Computed values

formula	symmetry	functional	D(E) averaged from about 0.4 eV below to about 0.4 eV above E_F [states/eV per atom]	Hill shear modulus [GPa]	polycrystalline Young's modulus (Hill) [GPa]	C11 [GPa]	C12 [GPa]	C13 [GPa]
CuIr3	P4/mmm	HSE06	0.541	166.6	421.3	598.0	146.0	218.5